rocksalt magnesium oxide, Sc_Mg-Al_Mg, charge +1, spin 1/2, about C2v symmetry, nucleus: Mg with 6 O at 2.08 to 2.35 Å, 2.99 Å from the atom with the most spin, mean of 2 alike / DD-PBE0 on HSE06 geometries / C_Q(²⁵Mg): 5.83 MHz / net unpaired spin inside the atomic Voronoi polyhedron: 0.022 electrons